DFT results

Q: What does r2SCAN give for migration of the boron interstitial in zinc-blende AlAs (No. 216) (path: the lowest for long-range travel, charge +1) (remark: a rival form or path lies close; not checked against measurements)?
A: The energy barrier to migration with the cell volume changed hydrostatically by -1.5% is 0.267 eV, the energy barrier to migration with the cell volume changed hydrostatically by +1.5% is 0.412 eV, the lowest migration barrier over all orientations under -2% biaxial strain in the (001) plane is 0.248 eV, the lowest migration barrier over all orientations under +2% biaxial strain in the (001) plane is 0.421 eV, the migration energy at -1% strain under uniaxial stress along [110], most favorable orientation is 0.335 eV and the migration energy at +1% strain under uniaxial stress along [110], most favorable orientation is 0.384 eV.

Task: estimate the r2SCAN result for C migration by the interstitial mechanism in beta-Si3N4 (P63/m) (path: the lowest for long-range travel along one line, charge -2) (remark: not checked against measurements).
Answer: energy barrier to migration with the cell volume changed hydrostatically by -1.5% 1.609 eV, energy barrier to migration with the cell volume changed hydrostatically by +1.5% 1.694 eV, migration energy at -2% biaxial strain in the (001) plane 1.532 eV, migration energy at +2% biaxial strain in the (001) plane 1.753 eV, migration energy at -1% strain under uniaxial stress along [100], most favorable orientation 1.613 eV and migration energy at +1% strain under uniaxial stress along [100], most favorable orientation 1.691 eV